Calculated properties

crystal & case & method & remark & result \\
\hline
the gas-phase dissociation Ti(MeCp)H3⁻ → Ti(MeCp)H2⁻ + H & - & ωB97M-V//ωB97X-D3(BJ) & not checked against measurements; unsure, as CCSD(T) disagrees & reaction energy for dissociation at 0 K 2.56 eV \\
amorphous indium gallium zinc oxide with an atomic ratio of In:Ga:Zn = 1:1:2 & In atom (neighbours O at 2.09, 2.11, 2.16, 2.20 and 2.21 Å; nearest metal In at 3.03 Å; 6.34 Å from the defect) at an O vacancy with one H 3.1 Å away (charge 0; as H on metal; the missing O was bonded to 2 Ga and 1 Zn; the metals nearest to the vacant site are In at 1.9 Å, Zn at 2.2 Å, Ga at 2.7 Å, In at 3.0 Å and Ga at 3.1 Å) & DFT (r2SCAN) & not checked against measurements; a learned potential made the glass; it may ionize in a larger cell; this method's Ga and In couplings were 30 to 70% too small in two measured radicals; the isotropic part lacks core polarization; this form is never the stable one in HSE06 & isotropic hyperfine constant A_iso of ¹¹⁵In 67.3 MHz; smallest-magnitude principal value of the ¹¹⁵In hyperfine tensor 66.8 MHz; second-strongest principal hyperfine coupling to the indium-115 nucleus 66.8 MHz; largest-magnitude eigenvalue of the In-115 hyperfine matrix 68.2 MHz \\